{"compound": "L12 AuPd3", "method": "GGA-PBE", "D(E) averaged from about 0.2 eV below to about 0.2 eV above EF [states/eV per atom]": 1.230, "mean Fermi speed [10⁵ m/s]": 2.982}
{"compound": "titanium disulphide", "space_group": "#164", "method": "PBE+D3(BJ)", "D(E) averaged from about 0.2 eV below to about 0.2 eV above EF [states/eV per atom]": 0.180, "mean Fermi speed [10⁵ m/s]": 3.353}
{"compound": "MnFeGaBi(100)", "space_group": "#31", "system": "4.1 Å thick film", "method": "GGA-PBEsol", "D(E) averaged from about 0.2 eV below to about 0.2 eV above EF [states/eV per atom]": 1.010, "spin polarisation near the Fermi level [%]": -5.92, "maximum local spin moment [Bohr magnetons]": 3.443}
{"compound": "GeBi2Se2Te2(10-11)", "space_group": "#166", "system": "7.1 Å thick film", "method": "GGA-PBEsol", "D(E) averaged from about 0.2 eV below to about 0.2 eV above EF [states/eV per atom]": 0.437}
{"compound": "PdCo2", "space_group": "#194", "method": "GGA-PBE", "D(E) averaged from about 0.2 eV below to about 0.2 eV above EF [states/eV per atom]": 1.240, "spin polarisation near the Fermi level [%]": -79.68, "maximum local spin moment [Bohr magnetons]": 1.927}
{"compound": "β-manganese monoboride", "method": "LDA", "D(E) averaged from about 0.2 eV below to about 0.2 eV above EF [states/eV per atom]": 0.390, "spin polarisation near the Fermi level [%]": 18.84, "maximum local spin moment [Bohr magnetons]": 2.054}
{"compound": "WRu", "space_group": "#166", "method": "r2SCAN+SOC", "D(E) averaged from about 0.2 eV below to about 0.2 eV above EF [states/eV per atom]": 0.858, "mean Fermi speed [10⁵ m/s]": 5.724}
{"compound": "CuAl2-type Zr2Ni(101)", "system": "8.0 Å thick film", "method": "r²SCAN", "D(E) averaged from about 0.2 eV below to about 0.2 eV above EF [states/eV per atom]": 1.147}
{"compound": "PdNi3(110)", "space_group": "#47", "system": "8.3 Å thick film", "method": "GGA-PBEsol", "D(E) averaged from about 0.2 eV below to about 0.2 eV above EF [states/eV per atom]": 1.714, "spin polarisation near the Fermi level [%]": -81.02, "maximum local spin moment [Bohr magnetons]": 0.793}
{"compound": "Ga2Ta3(100)", "space_group": "#127", "system": "6.8 Å thick film", "method": "RPBE", "D(E) averaged from about 0.2 eV below to about 0.2 eV above EF [states/eV per atom]": 0.759}
{"compound": "TaW", "system": "(100) film, about 11 Å thick, with Ru for the outermost W", "method": "r²SCAN", "D(E) averaged from about 0.2 eV below to about 0.2 eV above EF [states/eV per atom]": 0.815}
{"compound": "Tl", "space_group": "P63/mmc", "system": "(11-20) surface, 8.6 Å film", "method": "WC", "remark": "doubtful", "D(E) averaged from about 0.2 eV below to about 0.2 eV above EF [states/eV per atom]": 0.435}
{"compound": "HfZrSe2Te2", "space_group": "Pm", "method": "LDA", "D(E) averaged from about 0.2 eV below to about 0.2 eV above EF [states/eV per atom]": 0.230}
{"compound": "fluorite-type LuH2", "space_group": "Fm-3m", "system": "(111) surface, 14.5 Å film", "method": "GGA-PBE", "D(E) averaged from about 0.2 eV below to about 0.2 eV above EF [states/eV per atom]": 0.161}
{"compound": "LaRuSi3", "space_group": "I4mm", "system": "(100) surface, 8.5 Å film", "method": "GGA-PBEsol", "D(E) averaged from about 0.2 eV below to about 0.2 eV above EF [states/eV per atom]": 0.462}
{"compound": "hcp Ru", "space_group": "P63/mmc", "system": "(0001) surface, 4.2 Å film", "method": "AM05", "D(E) averaged from about 0.2 eV below to about 0.2 eV above EF [states/eV per atom]": 1.273}